DFT results

ordered Ge₀.₇₅Si₀.₂₅O₂ (space group No. 71) / r²SCAN / V/N 9.0 Å³/atom
Rb₂S₃Sn₂ (space group No. 199) / full matrix elements in PBEsol, on HSE06's bands / electron mobility μe (full matrix elements) 40 cm2/V·s / hole mobility μh (full matrix elements) 68 cm2/V·s
BN₃Sr₃ (space group No. 123), temperature: 900, bands: hse06, carriers: electrons, doping: 19 / r2SCAN's bands fitted to HSE06's (with spin-orbit coupling) / energy gap Eg of the band structure used, at the HSE06+SOC level 1.30 eV
ordered AgSe₀.₅S₀.₅ (space group No. 115) / r2SCAN+rVV10 / net magnetic moment μ 0.00 μB per atom
corundum-type indium sulphide / a thermal average over PBEsol's bands (fitted to HSE06's) / electron conductivity mass m*c from the HSE06 band structure 0.117 mₑ
Al₂GeNi₂Si (space group No. 62) / r²SCAN / photon-energy span of the hyperbolic band 0.00 eV / CIELAB chroma 13 / lightness L* 64 / a* (+ red, − green) 0.00 / b* component in CIE L*a*b* color space -13 / minimum plasma energy over polarizations 5.55 eV
In4Se3 (space group Pnnm) / r²SCAN / formation energy from the elements -0.57 eV per atom
Ba₂CuO₆W (space group No. 139), temperature: 300 / HSE06 (remark: without scattering by spins) / lattice thermal conductivity along the most conductive direction at 300 K from the Boltzmann transport equation with HSE06 5.43 W/m·K / isotropic average of κl at 300 K in the absence of isotopic disorder (HSE06 Boltzmann transport calculation) 4.63 W/m·K / HSE06 lattice thermal conductivity in the a direction at 300 K from the phonon BTE 5.43 W/m·K / bb component of the lattice thermal conductivity tensor at 300 K (BTE with HSE06 force constants) 5.43 W/m·K / lattice thermal conductivity along the c axis at 300 K (BTE, HSE06) 2.99 W/m·K
Cd₃CsRbTe₄(100) surface (space group No. 46) / r2SCAN+rVV10 / surface energy γ 0.28 J m-2
Be₁₂Ir₃La₂Nb (space group No. 191) / r²SCAN / V/N 12.2 Å³/atom
silicon chloride trifluoride (space group No. 160) / the Bethe-Salpeter equation for an X-ray absorption spectrum (on r2SCAN's bands) / X-ray absorption cross section at the first maximum of the chlorine K edge from the Bethe–Salpeter equation 0.26 Mb
NaLiZnTe2 (space group P3m1) / r²SCAN / ε(0) 11.4
Pd2P3S (space group Pbcn), (100) surface / r2SCAN+rVV10 / surface energy γ 0.26 J m-2
ZnNi3O4 (space group Pm-3m) / r2SCAN+U / compression modulus 208 GPa
C₄MgN₈Sr₂Zn (space group No. 50) / r2SCANh / ion-clamped dielectric constant 3.43 / frequency of the lowest Γ-point optical mode 46 1/cm / ω_max(Γ) with LO–TO splitting 2262 1/cm
O₃RbTe (space group No. 15) / r²SCAN / calculated energy band gap 1.30 eV
GePdTe (space group No. 198) / r2SCAN+rVV10 / density ρ 8.15 g/cm3 / ΔE vs. competing phases 40 meV atom⁻¹ / energy of cohesion 3.98 eV per atom / Fermi-level density of states 0.22 per eV per atom
Ge₂OsTe₂ (space group No. 14) / HSE06 / calculated direct gap Eg^dir 0.98 eV
Tl2PdAs4Se6S2 (space group P-1) / r2SCAN+rVV10 / V/N 26.1 Å³/atom
ordered WSe₀.₅S₁.₅ (space group No. 187) / HSE06 / calculated energy band gap 1.42 eV
Mg6B14O25NI (space group F23), no spin / r2SCAN+U / calculated direct gap Eg^dir 4.52 eV
Te₄TlY (space group No. 125), start: r²SCAN, carriers: electrons / G0W0@r2SCAN, with spin-orbit coupling where it matters, at 300 K / n-type DOS effective mass md* at the G₀W₀ level 1.08 mₑ
wurtzite BeTe (space group P63mc) / HSE06 / net magnetic moment μ 0.00 μB per atom
LiO₂Ta(0001) surface (space group No. 194) / r²SCAN (remark: may be polar) / surface energy γ 2.17 J m-2